Computed values

[r2SCAN meta-GGA] L21 TaCo2Al, substitutional Sn on the Ta site, sublattice concentration 1/8: lattice parameter along the a axis = 5.928 Å, mean distance between the dopant and its 8 nearest neighbours = 2.606 Å, change in average atomic volume = 0.364 %
[PET-OMAD-S (machine-learned potential)] Nb2WMo (P4/mmm), neutral Nb-on-W antisite, 32-atom cell, from the pure elements: formation enthalpy = 0.04 eV
[GGA-PBEsol] RbO8 (C2/m), neutral Rb vacancy, 36-atom cell (remark: doubtful: the average over energy may be far from the value at the Fermi level itself, and can even change the other way): density of states within about 0.4 eV of the Fermi energy = 0.336 states/eV per atom
[HSE06 hybrid DFT] Ga2 Hf1 Zr2 (P4/mbm), (101) face, thickness t = 11.5 Å: theoretical energy band gap = 0.00 eV
[r2SCAN+D3(BJ)-ATM] Cu1 P4 (P21/c), (010) face, thickness t = 9.7 Å (remark: doubtful): density of states within about 0.2 eV of the Fermi energy = 0.329 states/eV per atom
[GGA-PBEsol] In1 Pt6 Ti1 (P4/mmm), neutral In vacancy, 32-atom host supercell, chemical potentials taken from the elemental phases: formation enthalpy = 2.66 eV
[r2SCAN+D3(BJ)] Bi5 S2 Sb1 Te7 (Cm), ultrathin sheet, thickness 1 layer: harmonic mean of the directional hole effective masses = 0.567 mₑ
[GGA-PBEsol] Y2PtSi (Amm2), (010) surface, 7.9 Å film: density of states within about 0.2 eV of the Fermi energy = 0.858 states/eV per atom
[GGA-PBEsol] Ag4 Se4 Ti1 (I-42m), substitutional vanadium on the Ti site, sublattice concentration 1/4: theoretical HOMO-LUMO energy gap ΔE_HL = 0.029 eV
[SevenNet-0 (machine-learned potential)] La5 Tl3 (C2/c), neutral La antisite on the Tl site (next to 8 La and 2 Tl), 32-atom supercell, Tl-rich conditions: formation enthalpy = 1.71 eV
[HSE06 hybrid DFT] ScHfMo4 (F-43m), neutral Mo-on-Hf antisite, 24-atom cell, from the pure elements (remark: doubtful: it includes the strain energy of another functional's geometry): formation enthalpy = 1.13 eV
[GGA-PBEsol] Be1 Cd1 S4 Zn2 (R3m), substitutional P on the S site (next to 1 Be and 3 Zn), sublattice concentration 1/16 (remark: doubtful: the moment doesn't fit the electron count, so bands are partly filled on this k-mesh): net spin magnetisation per cell = 0.556 Bohr magnetons, largest on-site spin moment = 0.113 Bohr magnetons